Simulation summary

At the DFT (PBEsol) level, corundum-type V2O3 in R-3c (+0.8% uniaxial strain along [0001]) (remark: doubtful; without LO-TO splitting) shows a highest phonon wavenumber at q = 0 (without LO–TO splitting) of 629 cm-1. According to r2SCAN meta-GGA, palladium silicide (Pd3Si2) in R-3m, #166 (+1.2% biaxial strain parallel to (0001)) (remark: without LO-TO splitting) has a highest phonon wavenumber at q = 0 (without LO–TO splitting) of 377 cm-1. At the mBJ level, scandium indium nitride (Sc5In3N8) in Pmmm, #47 shows a calculated band gap of 1.6 eV. According to DFT (PBEsol), intermetallic ZrAg2In in F-43m, #216 has a B_0 of 112 GPa. At the DFT (PBEsol) level, zirconium ruthenium iron germanide (ZrRuFeGe) in F-43m, #216 shows a B_0 of 216 GPa. According to r2SCAN meta-GGA, ZrSiC2 in P63mc, #186 has a calculated lowest direct bandgap of 0.997 eV. At the r2SCAN meta-GGA level, AlGaN2 in R3m (+1.6% biaxial strain in the (0001) plane, other dimensions held) shows a static relative permittivity of 9. At the HSE06 hybrid DFT level, SrCa2SSe2 in Immm shows a calculated band gap of 3.0 eV. At the r2SCAN meta-GGA level, strontium copper hafnium selenide (Sr2Cu2HfSe5) in C2/m, #12 shows a Debye temperature (elastic) of 241.0 K. At the rev-vdW-DF2 level, Ra2AsI in R-3m (-3% uniaxial strain along [11-20]) shows a strain-induced change in total energy of 3.917 meV/atom and a uniaxial normal stress (compression negative) of -0.910 GPa. According to MS1, yttrium copper sulfide (YCuS2) in P-421m, #113 (remark: doubtful) has a direction-averaged hole mass m_h (harmonic mean) of 1.137 m0. According to optB88-vdW, Cs2N3Br in P4/mbm, #127 has a m_e* of 0.92 m0.